First-principles data

PBEsol+DMFT run on V3TaTi2C4 in P-3m1, no. 164, at 4 GPa finished: largest lasting moment of a d shell in the paramagnet = 0.556 μB, largest instantaneous moment of a d shell = 1.853 μB, mass enhancement of the quasiparticles = 1.498
WC run on AlFe2Si in P4/mmm, no. 123 finished: volume = 10.9 Å³ per atom
vdW-DF-cx run on GaRhZr in P-62m, no. 189 finished: density of states within about 0.2 eV of the Fermi level = 0.601 states/eV per atom
DFT-HSE06 run on SnSi5 in P2/c, no. 13 finished: calculated smallest direct gap = 0.778 eV
v2-sregTM run on cubic perovskite TaSrO3 finished: density of states within about 0.2 eV of the Fermi level = 0.233 states/eV per atom
PET-OMAD-S (machine-learned potential) run on SnIn2Au2 in P-3m1, no. 164 finished: volume = 23.2 Å³ per atom
DFT-r2SCAN run on Ru4AgPt3Al8 in I4/mmm finished: density of states within about 0.4 eV of the Fermi level = 0.276 states/eV per atom
BEEF-vdW run on LaAu in Pm-3m finished: calculated band gap = 0.00 eV
PET-OMat-S (machine-learned potential) run on LiPt2La3Mg3 in P-62m, no. 189 finished: lowest optical phonon at the zone centre (negative if imaginary) = 61.73 cm⁻¹
DFT-r2SCAN run on LaRuMnSi2 in I-4m2 finished: magnetic moment = 0.54 μB per atom
MACE-MPA-0 (machine-learned potential) run on Sn4PtNiFe2V4 in I-4, no. 82 finished: elastic constant C44 = 23.59 GPa, Poisson's ratio (Hill average) = 0.385, longitudinal speed of sound in a polycrystal = 4.560 km/s, transverse speed of sound in a polycrystal = 1.970 km/s, elastic Debye temperature = 255.7 K
r2SCAN+D3(BJ) run on SnTeS4 in P2/m, no. 10 finished: bulk modulus = 33 GPa